DFT results

We ran r²SCAN on Co$_2$AlSi$_2$ (P-3m1) and found that its net magnetic moment μ is 0.00 μB/atom.